Within r2SCAN with a full core hole, the mean spectrum of 8 random O atoms in amorphous mixed oxide of indium, gallium and zinc in the atomic proportions 3:1:2 (defect-free, melt-quenched sample 3, broadened by 1 eV, energy scale aligned to the experimental peak of ZnO) (remark: not checked against measurements; a learned potential made the glass) is found to have an O K-edge XANES peak cross-section (only peak) of 0.98 Mb.

an isolated neutral Cs–Tl atom pair (Cs → Tl (at rest), vs. E_lab, classical scattering on the repulsive part of V(r), lowest state found) was studied in scalar-relativistic r2SCAN (remark: not checked against measurements), where its elastic stopping cross section at 165 eV equals 499 eV Å², its elastic stopping cross section at 495 eV equals 962 eV Å², its elastic stopping cross section at 1650 eV equals 1860 eV Å² and its elastic stopping cross section at 4951 eV equals 3110 eV Å².

the aqueous oxidation of the Si-Si bond of SiH2(OH)-Si(SiH3)3 (a cluster model of silicon) by peracetic acid (3 further explicit waters, etchant at 1 mol/L, multistep oxidation) was studied in ωB97M-V/C-PCM//B3LYP-D4 (remark: this method missed its lab check), where its largest free energy barrier at 25 °C measured from the reactants or any preceding minimum equals 88.3 kJ/mol and its log10 of the reaction rate per bond in 1/s from the Eyring equation at 25 °C with 1 M etchant equals -2.7.

The recoil ejection of SiCl from the surface of Si(111) with singly terminated top-layer atoms (0.9 per nm² carrying Cl instead of H, any others keeping H) (center-of-mass impulse on SiCl along the outward normal, with its Si atom 2.09 Å below the highest atom and 3 Si-Si bonds to the substrate, cell area 1.15 nm², T = 0 K) was studied in RPBE on r2SCAN geometries (remark: the same calculation in r2SCAN missed its lab check on differences between elements' cohesive energies), where its frozen-fragment dissociation energy for loss of neutral SiCl equals 5.36 eV.